Calculated properties

Task: estimate the MACE-MPA-0 (machine-learned potential) result for WHf5Cr2N8 (space group Cm, no. 8) (remark: not the ground state; doubtful; without LO-TO splitting).
Answer: highest zone-center phonon 535 cm-1